{"compound": "a shorted capacitor of polar (Pca21) Hf0.5Zr0.5O2 (111) between Ru(0001) electrodes", "system": "6 cation planes thick, ordered alloy, hcp Ru strained to fit the film, abrupt single-domain model, polarization counted from cubic fluorite, polarized from bottom to top, with one O vacancy just under cation plane 3 from the bottom (by its place in the cubic fluorite), on a site that is threefold in the bulk, one per 45 Å², neutral cell, planes counted from the interface that the polarization points away from", "method": "r2SCAN+rVV10", "remark": "not checked against measurements", "out-of-plane polar cation-anion offset in cation plane 1 [Å]": 0.00, "out-of-plane polar cation-anion offset in cation plane 2 [Å]": 0.02, "out-of-plane polar cation-anion offset in cation plane 3 [Å]": 0.23, "out-of-plane polar cation-anion offset in cation plane 4 [Å]": 0.24, "out-of-plane polar cation-anion offset in cation plane 5 [Å]": 0.25, "out-of-plane polar cation-anion offset in cation plane 6 [Å]": 0.31}
{"compound": "gas-phase dissociative electron attachment e⁻ + ZrF4(NMe3) → ZrF4⁻ + NMe3", "method": "B2GP-PLYP-D3(BJ)//ωB97X-D3(BJ)", "remark": "not checked against measurements", "thermochemical threshold energy at 0 K [eV]": 0.70}
{"compound": "B-ditantalum pentoxide", "system": "substitutional manganese impurity at the tantalum site (Mn(Ta))", "method": "DD-RSH-CAM", "remark": "less sure for a partly filled d or f shell; the carriers may be the host's own; a charge may not be stable; this method missed its lab check", "transition level above valence band (+2/+1) [eV]": 1.35, "transition level below conduction band (+2/+1) [eV]": 4.30}
{"compound": "methylated amorphous SiO2 (a model of SiOCH), with 2.8 Si-CH3 and 1.4 OH per nm²", "system": "iodoethane adsorbed, 1.45 nm² cell", "method": "ωB97M-V//r2SCAN+rVV10", "remark": "not checked against measurements; one patch of a glass that a learned potential made; the slab may have a lower form", "molecular adsorption energy (negative if bound) [eV]": -0.58}
{"compound": "the reaction CCCC* → 2 C2* on Ir(111)", "method": "rev-vdW-DF2", "C-C distance in the transition state (breaking bond) [Å]": 2.22, "magnitude of the transition state's imaginary frequency (rigid slab) [cm-1]": 300, "net Bader charge on the adsorbate in the transition state [e]": -1.17, "zero-point correction to the forward barrier [eV]": -0.09}
{"compound": "surface formed by adsorbing H atoms on bare amorphous InGaZnO₄ at an areal density of 12.0 nm⁻²", "system": "1.16 nm² surface cell", "method": "r2SCAN+rVV10", "remark": "a rebuilt layer, which a real surface needn't reach; one patch of a glass that a learned potential made", "shift of the vacuum level from the unmodified surface (against the potential deep in the slab) [eV]": -0.81}
{"compound": "MoCl₂* + H* → MoCl* + HCl* step on the (321) surface of Mo", "method": "harmonic transition-state theory on rev-vdW-DF2", "remark": "this method missed its lab check on barriers; the barrier may be far too high, as the path may not begin at the reactant's lowest pose; probably too high; only an estimate, as no saddle converged", "log10 of the forward rate constant in s⁻¹ (200 °C, per site at unit coverages)": -14.3, "log10 of the forward rate constant in s⁻¹ (300 °C, per site at unit coverages)": -9.1, "log10 of the forward rate constant in s⁻¹ (400 °C, per site at unit coverages)": -5.4, "log10 of the backward rate constant in s⁻¹ (300 °C, per site at unit coverages)": 11.3}
{"compound": "antipolar orthorhombic Pbca HfO₂", "system": "polar-phase (101) in-plane lattice, ε∥ = +1%, this phase in its lowest-energy epitaxial orientation", "method": "r2SCAN+rVV10", "effective coordination number of Hf": 6.9, "mean bond length of Hf [Å]": 2.142, "effective coordination number of O": 3.5, "mean bond length of O [Å]": 2.140}